DFT results

Task: estimate the r²SCAN+D3(BJ)-ATM result for the (100) surface of CaZn2Si2 (space group I4/mmm) (8.3 Å film) (remark: doubtful).
Answer: electronic DOS in a window of about ±0.2 eV centered on the Fermi energy 0.290 states/eV per atom

Task: estimate the HSE12 result for the (110) facet of Ta₄Nb₄Mo intermetallic (space group I4/mmm) (13.8 Å slab).
Answer: electronic DOS in a window of about ±0.2 eV centered on the Fermi energy 0.935 states/eV per atom

Q: What does r2SCAN give for the (10-10) surface of SrAu2Cu (space group R-3m) (6.4 Å film) (remark: doubtful)?
A: The electronic DOS in a window of about ±0.2 eV centered on the Fermi energy is 0.359 states/eV per atom.

Task: estimate the r²SCAN+SOC result for Hf₂TaC₂N (space group P3m1).
Answer: electronic DOS in a window of about ±0.2 eV centered on the Fermi energy 0.248 states/eV per atom

Task: estimate the HSEsol result for MgYGe (magnesium yttrium germanide) (space group I4/mmm).
Answer: electronic DOS in a window of about ±0.2 eV centered on the Fermi energy 0.281 states/eV per atom

Task: estimate the rev-vdW-DF2 result for the (0001) surface of PdCu3Ga3 (space group P63/m) (10.4 Å film).
Answer: electronic DOS in a window of about ±0.2 eV centered on the Fermi energy 0.396 states/eV per atom

Q: What does r²SCAN+SOC give for GaSnBi (space group I4mm)?
A: The electronic DOS in a window of about ±0.2 eV centered on the Fermi energy is 0.498 states/eV per atom and the mean Fermi velocity ⟨v_F⟩ is 10.14 10⁵ m/s.

Task: estimate the MS1 result for Rb (space group I4/mmm).
Answer: electronic DOS in a window of about ±0.2 eV centered on the Fermi energy 0.856 states/eV per atom and mean Fermi velocity ⟨v_F⟩ 7.897 10⁵ m/s

Task: estimate the HSE06 result for TaW2Mo2 (space group R-3m).
Answer: electronic DOS in a window of about ±0.2 eV centered on the Fermi energy 0.348 states/eV per atom

Q: What does HSE06 give for the (101̄0) facet of ReO₃ (rhenium oxide) (space group P6/mmm) (6.2 Å slab)?
A: The electronic DOS in a window of about ±0.2 eV centered on the Fermi energy is 0.167 states/eV per atom.

Q: What does PBEsol give for the (11-20) surface of MnFeCoNi (space group P3m1) (4.9 Å film) (remark: doubtful: the cells may differ in a second way, such as a distortion that only some of them made, so their differences needn't come from the stated change)?
A: The electronic DOS in a window of about ±0.2 eV centered on the Fermi energy is 1.299 states/eV per atom, the spin polarization around the Fermi energy is -28.80 % and the highest spin moment of any atom is 3.770 μB.

Task: estimate the optPBE-vdW result for the (0001) surface of Mg4Zn3 (space group P63/m) (9.2 Å film).
Answer: electronic DOS in a window of about ±0.2 eV centered on the Fermi energy 0.360 states/eV per atom

Task: estimate the r²SCAN+D3(BJ) result for CaSc₄Zn₅ intermetallic (space group P4/mmm).
Answer: electronic DOS in a window of about ±0.2 eV centered on the Fermi energy 0.690 states/eV per atom

Task: estimate the r2SCAN result for a (100) film of PdAu4Ag3 (about 10 Å thick ({110} on the underlying tetragonal axes)).
Answer: electronic DOS in a window of about ±0.2 eV centered on the Fermi energy 0.248 states/eV per atom

Task: estimate the TM result for the (111) facet of ordered W₀.₅Mo₀.₅ (space group Fd3̄m) (14.5 Å slab).
Answer: electronic DOS in a window of about ±0.2 eV centered on the Fermi energy 0.490 states/eV per atom

Task: estimate the r2SCAN result for the (101̄0) facet of Ti₃TaSn₂ intermetallic (space group P3̄m1) (12.1 Å slab).
Answer: electronic DOS in a window of about ±0.2 eV centered on the Fermi energy 0.871 states/eV per atom

Q: What does r2SCAN give for the (110) facet of Sc₂NiIn intermetallic (space group P4/mmm) (4.5 Å slab)?
A: The electronic DOS in a window of about ±0.2 eV centered on the Fermi energy is 0.688 states/eV per atom.

Q: What does r²SCAN+SOC give for the (001) facet of TiGaAl intermetallic (space group I4₁/amd) (6.0 Å slab)?
A: The electronic DOS in a window of about ±0.2 eV centered on the Fermi energy is 0.459 states/eV per atom.

Task: estimate the HSE06 result for the (010) surface of Pt5Ni (space group Cmmm) (5.8 Å film).
Answer: electronic DOS in a window of about ±0.2 eV centered on the Fermi energy 0.443 states/eV per atom, spin polarization around the Fermi energy -16.94 % and highest spin moment of any atom 1.548 μB

Task: estimate the r²SCAN+D3(BJ)-ATM result for the (100) facet of SrInN (strontium indium nitride) (space group P4/nmm) (9.6 Å slab) (remark: doubtful).
Answer: electronic DOS in a window of about ±0.2 eV centered on the Fermi energy 0.250 states/eV per atom

Task: estimate the PBEsol result for the (110) facet of Ta₅W₃ intermetallic (space group P4/mmm) (9.1 Å slab).
Answer: electronic DOS in a window of about ±0.2 eV centered on the Fermi energy 0.914 states/eV per atom

Task: estimate the N12 result for the (100) surface of V2WSi2 (space group P4/mbm) (16.1 Å film).
Answer: electronic DOS in a window of about ±0.2 eV centered on the Fermi energy 0.812 states/eV per atom

Task: estimate the HSE06 result for LaIr (space group P63/mmc).
Answer: electronic DOS in a window of about ±0.2 eV centered on the Fermi energy 0.304 states/eV per atom and mean Fermi velocity ⟨v_F⟩ 5.355 10⁵ m/s

Q: What does r²SCAN+D3(BJ)-ATM give for the (112̄0) facet of MgLaSc₂Pd₄ intermetallic (space group R3̄m) (6.8 Å slab)?
A: The electronic DOS in a window of about ±0.2 eV centered on the Fermi energy is 0.620 states/eV per atom.

Task: estimate the PBEsol result for the (100) surface of CrFe2Rh (space group I4/mmm) (7.2 Å film) (remark: doubtful).
Answer: electronic DOS in a window of about ±0.2 eV centered on the Fermi energy 1.193 states/eV per atom, spin polarization around the Fermi energy -26.38 % and highest spin moment of any atom 3.048 μB

Task: estimate the HSE06 result for the (101) facet of Pd₄NiIn₅ intermetallic (space group P4/mmm) (12.6 Å slab).
Answer: electronic DOS in a window of about ±0.2 eV centered on the Fermi energy 0.314 states/eV per atom

Task: estimate the PBEsol result for the (112̄0) facet of MgLaAu₂Zn₂ intermetallic (space group P3̄m1) (8.9 Å slab).
Answer: electronic DOS in a window of about ±0.2 eV centered on the Fermi energy 0.570 states/eV per atom

Task: estimate the PBEsol result for the (112̄0) facet of VPdS₂ (vanadium palladium sulfide) (space group P6̄m2) (9.2 Å slab).
Answer: electronic DOS in a window of about ±0.2 eV centered on the Fermi energy 0.598 states/eV per atom

Task: estimate the HSE12s result for the (110) facet of Pd₂Au₆Al intermetallic (space group C2/m) (8.7 Å slab).
Answer: electronic DOS in a window of about ±0.2 eV centered on the Fermi energy 0.328 states/eV per atom

Task: estimate the MS-B86bl result for the (010) facet of Au₂Ag₃ intermetallic (space group Immm) (6.1 Å slab).
Answer: electronic DOS in a window of about ±0.2 eV centered on the Fermi energy 0.300 states/eV per atom

Q: What does HSEsol give for the (100) surface of ScNiCu (space group Cmcm) (3.9 Å film)?
A: The electronic DOS in a window of about ±0.2 eV centered on the Fermi energy is 0.495 states/eV per atom.

Q: What does WC give for BaPd₂SnSb (barium palladium tin antimonide) (space group P2₁/m) (remark: doubtful)?
A: The electronic DOS in a window of about ±0.2 eV centered on the Fermi energy is 0.483 states/eV per atom.